{"formula": "monoclinic ZrO2", "sg": "P21/c", "case": "Hf on Zr's site next to N on O's site, charge +2, spin 1/2, on the O site with 3 Zr at a mean 2.09 Å, about C1 symmetry, nucleus: Zr with 7 O at 2.07 to 2.31 Å, 3.15 Å from the atom with the most spin", "xc": "DFT-HSE06", "remark": "the isotropic part is numerically unsure by about 3 MHz; the isotropic part lacks core polarization", "⁹¹Zr isotropic hyperfine coupling constant [MHz]": -12.4}
{"formula": "ordered Hf0.5Zr0.5O2", "sg": "Pc", "case": "substitutional La on the Hf site complexed with substitutional Sc on the Hf site (La_Hf–Sc_Hf), polar orthorhombic phase, Hf and Zr in alternate (001) planes, charge -1, spin 1/2, about C1 symmetry, nucleus: Zr with 7 O at 2.02 to 2.29 Å, 2.09 Å from the atom with the most spin", "xc": "DD-PBE0 on HSE06 geometries", "remark": "this charge is never the stable one; the isotropic part is numerically unsure by about 3 MHz; the isotropic part lacks core polarization", "⁹¹Zr isotropic hyperfine coupling constant [MHz]": 14.0}